Computed values

## BaPbTi$_2$O$_6$ [Pmm2, No. 25], on the lattice of BaPbZr2O6
PBEsol+U results
remark: doubtful
CBM effective mass: 1.02 mₑ